First-principles data

When Ba4 Bi5 Ge2 in P2/m is calculated with r²SCAN+rVV10, the partial DOS of Ba 5d states at E_F per eV and Ba atom is 0.27, the partial DOS of Ge 4s states at E_F per eV and Ge atom is 0.087, the partial DOS of Ge 4p states at E_F per eV and Ge atom is 0.39, the partial DOS of Bi 6s states at E_F per eV and Bi atom is 0.032 and the partial DOS of Bi 6p states at E_F per eV and Bi atom is 0.47. We ran DFT (r2SCAN) on Mg7 Sr2 in R3̄m and found that its partial DOS of Sr 4d states at E_F per eV and Sr atom is 1.02. When Ir2 Rh1 in P4/mmm is calculated with DFT (r2SCAN), the partial DOS of Rh 4d states at E_F per eV and Rh atom is 1.00 and the partial DOS of Ir 5d states at E_F per eV and Ir atom is 0.90. When Ag8 Ba1 In4 in I4/mmm is calculated with DFT (r2SCAN), the partial DOS of Ba 5d states at E_F per eV and Ba atom is 0.69, the partial DOS of Ag 4d states at E_F per eV and Ag atom is 0.046, the partial DOS of In 5s states at E_F per eV and In atom is 0.090 and the partial DOS of In 5p states at E_F per eV and In atom is 0.47. When Fe1 Ru4 Ta3 in Pmmm is calculated with DFT (r2SCAN), the partial DOS of Ta 5d states at E_F per eV and Ta atom is 0.36, the partial DOS of Fe 3d states at E_F per eV and Fe atom is 0.67 and the partial DOS of Ru 4d states at E_F per eV and Ru atom is 0.39. We ran DFT (r2SCAN) on Pt1 Si1 Y1 in Pnma and found that its partial DOS of Y 4d states at E_F per eV and Y atom is 0.48, its partial DOS of Pt 5d states at E_F per eV and Pt atom is 0.23 and its partial DOS of Si 3p states at E_F per eV and Si atom is 0.36. We ran r²SCAN+rVV10 on La1 Pt1 Te1 in C2/m and found that its partial DOS of La 5d states at E_F per eV and La atom is 0.044, its partial DOS of La 4f states at E_F per eV and La atom is 0.010, its partial DOS of Pt 5d states at E_F per eV and Pt atom is 0.023, its partial DOS of Te 5s states at E_F per eV and Te atom is 0.00 and its partial DOS of Te 5p states at E_F per eV and Te atom is 0.022. We ran DFT (r2SCAN) on Co2 Cu1 La5 in I4/mcm and found that its partial DOS of La 5d states at E_F per eV and La atom is 0.96, its partial DOS of La 4f states at E_F per eV and La atom is 0.10, its partial DOS of Co 3d states at E_F per eV and Co atom is 0.52 and its partial DOS of Cu 3d states at E_F per eV and Cu atom is 0.074. When Al4 Au1 Fe3 in P4/mmm is calculated with DFT (r2SCAN), the partial DOS of Fe 3d states at E_F per eV and Fe atom is 1.31, the partial DOS of Au 5d states at E_F per eV and Au atom is 0.075 and the partial DOS of Al 3p states at E_F per eV and Al atom is 0.13. When Cr5Ta3N4 in P4mm is calculated with DFT (r2SCAN), the partial DOS of Cr 3d states at E_F per eV and Cr atom is 0.37, the partial DOS of Ta 5d states at E_F per eV and Ta atom is 0.36 and the partial DOS of N 2p states at E_F per eV and N atom is 0.045. We ran DFT (r2SCAN) on Au1 Mg6 Zn2 in P3̄m1 and found that its partial DOS of Au 5d states at E_F per eV and Au atom is 0.038 and its partial DOS of Zn 3d states at E_F per eV and Zn atom is 0.004. When Pd1 S3 Y4 in Cmmm is calculated with DFT (r2SCAN), the partial DOS of Y 4d states at E_F per eV and Y atom is 0.67, the partial DOS of Pd 4d states at E_F per eV and Pd atom is 0.082 and the partial DOS of S 3p states at E_F per eV and S atom is 0.060. We ran DFT (r2SCAN) on Ag1 Ge3 Ni4 Y2 in P4̄m2 and found that its partial DOS of Y 4d states at E_F per eV and Y atom is 0.72, its partial DOS of Ni 3d states at E_F per eV and Ni atom is 0.67, its partial DOS of Ag 4d states at E_F per eV and Ag atom is 0.11, its partial DOS of Ge 4s states at E_F per eV and Ge atom is 0.038 and its partial DOS of Ge 4p states at E_F per eV and Ge atom is 0.48. When Cr1 Mo2 Ta1 in F4̄3m is calculated with DFT (r2SCAN), the partial DOS of Ta 5d states at E_F per eV and Ta atom is 0.23, the partial DOS of Mo 4d states at E_F per eV and Mo atom is 0.42 and the partial DOS of Cr 3d states at E_F per eV and Cr atom is 0.95. When As1 P2 Zr3 in P6₃/mmc is calculated with DFT (r2SCAN), the partial DOS of Zr 4d states at E_F per eV and Zr atom is 0.76, the partial DOS of As 4s states at E_F per eV and As atom is 0.008, the partial DOS of As 4p states at E_F per eV and As atom is 0.13 and the partial DOS of P 3p states at E_F per eV and P atom is 0.14. When Ag7 S1 Se3 in Cm is calculated with DFT (r2SCAN), the partial DOS of Ag 4d states at E_F per eV and Ag atom is 0.16, the partial DOS of Se 4p states at E_F per eV and Se atom is 0.76 and the partial DOS of S 3p states at E_F per eV and S atom is 0.41. When Ga1 Ni1 U1 in P6̄2m is calculated with DFT (r2SCAN), the partial DOS of U 6d states at E_F per eV and U atom is 0.25, the partial DOS of U 5f states at E_F per eV and U atom is 0.89, the partial DOS of Ni 3d states at E_F per eV and Ni atom is 0.18, the partial DOS of Ga 4s states at E_F per eV and Ga atom is 0.010 and the partial DOS of Ga 4p states at E_F per eV and Ga atom is 0.13. We ran DFT (r2SCAN) on Fe2 Pt1 in Fd3̄m and found that its partial DOS of Fe 3d states at E_F per eV and Fe atom is 0.47 and its partial DOS of Pt 5d states at E_F per eV and Pt atom is 0.23. When Cu5 La2 Si3 in Ibam is calculated with DFT (r2SCAN), the partial DOS of La 5d states at E_F per eV and La atom is 0.90, the partial DOS of La 4f states at E_F per eV and La atom is 0.091, the partial DOS of Cu 3d states at E_F per eV and Cu atom is 0.16 and the partial DOS of Si 3p states at E_F per eV and Si atom is 0.48. We ran DFT (r2SCAN) on Co12 P7 Zn2 in P6̄ and found that its partial DOS of Co 3d states at E_F per eV and Co atom is 0.52, its partial DOS of Zn 3d states at E_F per eV and Zn atom is 0.004 and its partial DOS of P 3p states at E_F per eV and P atom is 0.10. When IrCu8 in I4/mmm is calculated with DFT (r2SCAN), the partial DOS of Ir 5d states at E_F per eV and Ir atom is 1.04 and the partial DOS of Cu 3d states at E_F per eV and Cu atom is 0.15. When Y2PdAu8 in Immm is calculated with DFT (r2SCAN), the partial DOS of Y 4d states at E_F per eV and Y atom is 0.69, the partial DOS of Pd 4d states at E_F per eV and Pd atom is 0.39 and the partial DOS of Au 5d states at E_F per eV and Au atom is 0.070. When Mg4Ag2In3 in P-1 is calculated with DFT (r2SCAN), the partial DOS of Ag 4d states at E_F per eV and Ag atom is 0.045, the partial DOS of In 5s states at E_F per eV and In atom is 0.10 and the partial DOS of In 5p states at E_F per eV and In atom is 0.45. When La4PtZn3 in P4/mmm is calculated with DFT (r2SCAN), the partial DOS of La 5d states at E_F per eV and La atom is 1.23, the partial DOS of La 4f states at E_F per eV and La atom is 0.12, the partial DOS of Pt 5d states at E_F per eV and Pt atom is 0.19 and the partial DOS of Zn 3d states at E_F per eV and Zn atom is 0.020.